DFT results

We ran r²SCAN on δ-WN in P-6m2 (+0.5% uniaxial strain along [1-100]) and found that its density of states within about 0.2 eV of the Fermi level is 0.493 states/eV per atom, its mean Fermi velocity is 7.285 10⁵ m/s, its energy relative to the unstrained cell is 0.376 meV/atom and its uniaxial stress, positive in tension is 2.695 GPa. When In2LiGe in F-43m is calculated with GGA-PBE, the formation energy is -0.01 eV/atom.